## gas-phase dissociation Mo(CO)(NH3)⁻ → Mo(NH3)⁻ (as loosely held pieces) + CO
ωB97M-V//ωB97X-D3(BJ) results
remark: not checked against measurements; spin-contaminated
dissociation energy D_0: 1.14 eV

## gas-phase dissociation MgCp(tBu)⁺ → Mg(tBu)⁺ + Cp
ωB97M-V//ωB97X-D3(BJ) results
remark: not checked against measurements
dissociation energy D_0: 2.78 eV

## gas-phase dissociation TiCl3(Me-amd)⁻ → TiCl3 + Me-amd⁻, Me-amd: N,N'-dimethylacetamidinato
ωB97M-V//ωB97X-D3(BJ) results
remark: not checked against measurements
dissociation energy D_0: 4.02 eV

## gas-phase dissociation Sc(NH2)(OiPr)2⁻ → Sc(OiPr)2 + NH2⁻
ωB97M-V//ωB97X-D3(BJ) results
remark: not checked against measurements
dissociation energy D_0: 3.73 eV

## gas-phase dissociation As(NHMe)3⁺ → As(NHMe)2⁺ + NHMe
ωB97M-V//ωB97X-D3(BJ) results
remark: not checked against measurements
dissociation energy D_0: 0.98 eV

## gas-phase dissociation CoEt(CO)4⁺ → CoEt(CO)3⁺ + CO
ωB97M-V//ωB97X-D3(BJ) results
remark: not checked against measurements; far from the other functionals; the double hybrid and the other functionals disagree
dissociation energy D_0: 0.43 eV

## gas-phase dissociation Ga(NMe2)⁺ → Ga + NMe2⁺ (rearranged)
ωB97M-V//ωB97X-D3(BJ) results
remark: not checked against measurements
dissociation energy D_0: 1.45 eV

## Fe(OAc)2⁺ + OAc dissociation channel of isolated Fe(OAc)3⁺
ωB97M-V//ωB97X-D3(BJ) results
remark: not checked against measurements
dissociation energy D_0: 1.76 eV

## the gas-phase dissociation Y(NH2)(NEtMe)2⁺ (rearranged) → Y(NEtMe)2 + NH2⁺
ωB97M-V//ωB97X-D3(BJ) results
remark: not checked against measurements
dissociation energy D_0: 8.62 eV

## the gas-phase dissociation PCl2(hmds)⁺ → PCl(hmds)⁺ + Cl, hmds: bis(trimethylsilyl)amido
ωB97M-V//ωB97X-D3(BJ) results
remark: not checked against measurements
dissociation energy D_0: 1.55 eV

## gas-phase dissociation Ru(CO)2(tBu-dad)⁻ → Ru(CO)2 + tBu-dad⁻, tBu-dad: 1,4-di-tert-butyl-1,4-diazabutadiene
ωB97M-V//ωB97X-D3(BJ) results
remark: not checked against measurements
dissociation energy D_0: 4.25 eV

## fragmentation of gaseous TeH(NiPr2)⁺ to Te(NiPr2)⁺ and a neutral H atom
ωB97M-V//ωB97X-D3(BJ) results
remark: not checked against measurements; a ground state's spin is unsure; spin-contaminated; the ion is at best metastable
dissociation energy D_0: 2.47 eV

## gas-phase dissociation BMe2Ph⁻ → BMePh⁻ + CH3
ωB97M-V//ωB97X-D3(BJ) results
remark: not checked against measurements; a ground state's spin is unsure; more diffuse functions might bind the anion more
dissociation energy D_0: 4.06 eV

## gas-phase dissociation Hf(GeH3)(NMe2)3⁻ → Hf(NMe2)3⁻ + GeH3
ωB97M-V//ωB97X-D3(BJ) results
remark: not checked against measurements; the ion is at best metastable; a dipole-bound anion wouldn't show in this basis
dissociation energy D_0: 2.85 eV

## gas-phase dissociation YCp2(SH)⁻ → YCp2 + SH⁻
ωB97M-V//ωB97X-D3(BJ) results
remark: not checked against measurements
dissociation energy D_0: 2.40 eV

## gas-phase dissociation AsH2(SMe)⁺ → AsH2 + SMe⁺ (rearranged)
ωB97M-V//ωB97X-D3(BJ) results
remark: not checked against measurements
dissociation energy D_0: 1.67 eV

## the gas-phase dissociation GaCl2(NiPr2)⁺ → GaCl(NiPr2)⁺ + Cl
ωB97M-V//ωB97X-D3(BJ) results
remark: not checked against measurements; the ion is at best metastable
dissociation energy D_0: 2.97 eV